According to transition-state theory on HSE06-D3(BJ)//r²SCAN+rVV10, the reaction O-[C3H9Si]* + GaCl3 → O-GaCl2* + [C3H9Si]Cl at a full inhibitor layer of (dimethylamino)trimethylsilane (bound by SiMe3(NMe2) + H* → SiC3H9* + C2H7N; 2.8 per nm²) on amorphous SiO2 with 4.1 OH per nm² (1.45 nm² cell, gas at 10 Pa) (remark: not checked against measurements; one patch of a glass that a learned potential made; the slab has a lower form; with estimated vibrations) has a log10 of the rate constant of the reaction from the adsorbed state in s⁻¹ (250 °C) of -3.6.
At the transition-state theory on optB88-vdW//r²SCAN+rVV10 level, the reaction RuCp2 → Ru(C5H5)* + C5H5* (RuCp2 = bis(cyclopentadienyl)ruthenium) on HfO2(-111) (monoclinic, hydroxylated, terminal OH 2.3/nm², bridging OH 2.3/nm²) (in-plane cell area 1.31 nm², pressure of the gas 10 Pa) (remark: r2SCAN+rVV10 missed its lab check on sticking probabilities; the adsorbed and transition states count from slightly different forms of the surface; with estimated vibrations) shows a log10 of the rate constant of the reaction from the adsorbed state in s⁻¹ (250 °C) of -5.4.